First-principles data

We ran vdW-DF-cx on La4Ga3Al (Pmm2) and found that its N(E) within ~0.4 eV of E_F is 1.118 states/eV per atom.